[optB88-vdW] tetragonal NiCr2O4, Al_Ni defect, sublattice concentration 1/4: mean density of states in a window of roughly ±0.4 eV centred on EF = 0.785 states/eV per atom, spin polarisation near the Fermi level = 5.15 %, net magnetic moment of the simulation cell (spin only) = 25.05 μB, max. atomic spin moment ms = 2.732 μB
[HSE06] LaCu2InO4(11-20) surface in P-3m1, film thickness 9.0 Å: mean nearest-neighbour distance = 1.917 angstrom, separation of the film's two opposite outermost atomic planes = 7.583 angstrom, minimum interatomic distance = 1.802 angstrom